Computed values

We ran PET-OMat-S (machine-learned potential) on CsZn4Sb2As (P4/mmm) and found that its lowest optical phonon frequency at Γ (imaginary shown as negative) is 20.20 cm⁻¹.
When C32H30O8S2 (P-1) (external pressure of 0.5 GPa) is calculated with PET-OMAD-S+D3(BJ) (machine-learned potential), the lowest optical phonon frequency at Γ (imaginary shown as negative) is 29.85 cm⁻¹.
We ran HSE06 on Cr4AuGeC2 (P-6m2) and found that its lowest optical phonon frequency at Γ (imaginary shown as negative) is 54.95 cm⁻¹.
We ran rVV10 on C48H20Cl4 (P-1) (at 4 GPa) (remark: doubtful: the cell isn't fully relaxed) and found that its lowest optical phonon frequency at Γ (imaginary shown as negative) is 49.27 cm⁻¹.